formula, space group, case, method, remark, result
AgCu9(100) surface, "C2/m, No. 12", 8.1 Å thick film, HSE06, -, calculated Eg 0.0 eV
SrSbS2I(010) surface, "P21/m, No. 11", 15.7 Å thick film, SevenNet-0 (machine-learned potential), -, surface energy γ 0.1 J/m2
ScInCr2O8, P-3m1, -, HSE06, -, volume per atom 17 Å³ per atom
Cu2HfSe3, P-1, "I substituting for Se (next to 3 Cu and 3 Hf), 1 in 12", MS-B86bl, doubtful: it includes the strain energy of another functional's geometry, energy of substitution 1.8 eV
Mg3Au4Sn, Im-3m, "Ga substituting for Sn, 1 in 4", r2SCAN+SOC, -, D(E) averaged from about 0.4 eV below to about 0.4 eV above EF 0.274 states/eV per atom
Pd4Ag2Hg, "Immm, No. 71", -, SevenNet-l3i5 (machine-learned potential), -, "speed of sound (shear waves, polycrystal) 1.724 km/s; Debye temperature ΘD from the average sound velocity 225.4 K"
SnPt3S8, "P2/m, No. 10", "nanosheet, 2L", HSE06+D3, -, average nearest-neighbor distance 2.384 Å; distance between the outermost atomic planes 8.425 Å; average interlayer spacing 5.588 Å
BeZnS2, -, "film, in (11-20) orientation,, slab thickness ca. 7 Å, Miller indices {110} referred to the underlying cubic lattice", PBEsol+D3(BJ), -, electron affinity (EA) 3.3 eV